Calculations on cubic cadmium telluride [F$\bar{4}$3m] with LDA yield a calculated energy gap of 0.61 eV. Experiment gives it a band gap of 1.45 eV (cubic).